gas-phase electron-impact dissociative ionization e + TiOF2 → TiOF⁺ + F + 2e | CCSD(T)//ωB97X-D3(BJ) (remark: not checked against measurements; some of this molecule's thresholds have a large triples correction) | thermochemical threshold energy at 0 K 14.21 eV
gas-phase ion-pair formation e⁻ + nBuNH2 → NH2CH2CH2⁺ (rearranged) + C2H5⁻ + e⁻, parent molecule: butylamine | ωB97M-V//ωB97X-D3(BJ) (remark: not checked against measurements) | thermochemical threshold energy at 0 K 9.14 eV
gas-phase dissociative electron attachment e⁻ + SnMe3(dmp) → SnMe3⁻ + dmp, dmp: 3-dimethylaminopropyl | r2SCAN-D4//ωB97X-D3(BJ) (remark: not checked against measurements) | thermochemical threshold energy at 0 K 1.09 eV
gas-phase electron-impact dissociative ionization e + SOI2 → SI2⁺ + O + 2e | r2SCAN-D4//ωB97X-D3(BJ) (remark: not checked against measurements) | thermochemical threshold energy at 0 K 12.65 eV
reaction Si(NH2)2(g) + e⁻ → Si(NH2)(g) + NH2⁺(g) + 2e⁻ | B2GP-PLYP-D3(BJ)//ωB97X-D3(BJ) (remark: not checked against measurements) | thermochemical threshold energy at 0 K 15.30 eV
gas-phase dissociative ionization e⁻ + SiH(NsBu2) → Si(NsBu2) + H⁺ + 2 e⁻ | B2GP-PLYP-D3(BJ)//ωB97X-D3(BJ) (remark: not checked against measurements) | thermochemical threshold energy at 0 K 16.75 eV
the gas-phase dissociative ionization e⁻ + AlHPh → AlH⁺ + Ph + 2 e⁻ | B2GP-PLYP-D3(BJ)//ωB97X-D3(BJ) (remark: not checked against measurements) | thermochemical threshold energy at 0 K 10.62 eV
the gas-phase dissociative electron attachment e⁻ + PMe2(iPr) → PMe(iPr) + CH3⁻ | CCSD(T)//ωB97X-D3(BJ) (remark: not checked against measurements) | thermochemical threshold energy at 0 K 3.08 eV
ionizing collision of an electron with a free SiH2I2 molecule producing SiHI2 + H⁺ + 2e | r2SCAN-D4//ωB97X-D3(BJ) (remark: not checked against measurements) | thermochemical threshold energy at 0 K 17.07 eV
the gas-phase dissociative electron attachment e⁻ + Si(NH2)(OMe)2 → Si(OMe)2 + NH2⁻ | CCSD(T)//ωB97X-D3(BJ) (remark: not checked against measurements) | thermochemical threshold energy at 0 K 1.70 eV
gas-phase dissociative electron attachment e⁻ + SiCpH2 → SiH2⁻ + Cp | PBE0-D3(BJ)//ωB97X-D3(BJ) (remark: not checked against measurements) | thermochemical threshold energy at 0 K 0.98 eV
the gas-phase dissociative electron attachment e⁻ + InCl3(CO) → InCl3⁻ + CO | PBE0-D3(BJ)//ωB97X-D3(BJ) (remark: not checked against measurements) | thermochemical threshold energy at 0 K -2.09 eV
gas-phase dissociative electron attachment e⁻ + MoCp2H → MoCp2 + H⁻ | PBE0-D3(BJ)//ωB97X-D3(BJ) (remark: not checked against measurements) | thermochemical threshold energy at 0 K 1.99 eV
process e⁻ + Fe(NO) → Fe⁻ + NO (DEA, gas phase) | PBE0-D3(BJ)//ωB97X-D3(BJ) (remark: not checked against measurements; a ground state's spin is unsure) | thermochemical threshold energy at 0 K 1.12 eV
GaCl⁻ + O dissociation channel of electron attachment to an isolated GaOCl molecule | ωB97M-V//ωB97X-D3(BJ) (remark: not checked against measurements) | thermochemical threshold energy at 0 K 2.73 eV
MgI⁻ + Cl dissociation channel of electron attachment to an isolated MgClI molecule | B2GP-PLYP-D3(BJ)//ωB97X-D3(BJ) (remark: not checked against measurements) | thermochemical threshold energy at 0 K 2.96 eV
the gas-phase ion-pair formation e⁻ + CHBr3 → CBr3⁺ + H⁻ + e⁻ | ωB97M-V//ωB97X-D3(BJ) (remark: not checked against measurements) | thermochemical threshold energy at 0 K 11.00 eV
gas-phase electron-impact dissociative ionization e + N2O → N2⁺ + O + 2e, parent molecule: nitrous oxide | B2GP-PLYP-D3(BJ)//ωB97X-D3(BJ) (remark: this method's mean absolute error is over its lab check's limit) | thermochemical threshold energy at 0 K 17.27 eV
the gas-phase ion-pair formation e⁻ + W(CO)5(NCMe) → W(CO)5⁻ + MeCN⁺ + e⁻, NCMe: acetonitrile | PBE0-D3(BJ)//ωB97X-D3(BJ) (remark: not checked against measurements) | thermochemical threshold energy at 0 K 11.08 eV
gas-phase dissociative electron attachment e⁻ + CF3CH2 → CH2=CF2 + F⁻, parent molecule: 2,2,2-trifluoroethyl radical | r2SCAN-D4//ωB97X-D3(BJ) (remark: not checked against measurements) | thermochemical threshold energy at 0 K -0.43 eV
ionizing collision of an electron with a free WCl4 molecule producing WCl3 + Cl⁺ + 2e | r2SCAN-D4//ωB97X-D3(BJ) (remark: not checked against measurements) | thermochemical threshold energy at 0 K 17.05 eV
loss of H⁻ from GeH(NH2)3 on gas-phase electron attachment to leave neutral Ge(NH2)3 | CCSD(T)//ωB97X-D3(BJ) (remark: not checked against measurements) | thermochemical threshold energy at 0 K 2.79 eV
CF2CH2OH⁻ + F dissociation channel of electron attachment to an isolated CF3CH2OH molecule, parent molecule: 2,2,2-trifluoroethanol | r2SCAN-D4//ωB97X-D3(BJ) (remark: not checked against measurements) | thermochemical threshold energy at 0 K 4.29 eV
gas-phase dissociative electron attachment e⁻ + RuCpMe → RuCp⁻ + CH3 | PBE0-D3(BJ)//ωB97X-D3(BJ) (remark: not checked against measurements; a ground state's spin is unsure) | thermochemical threshold energy at 0 K 2.32 eV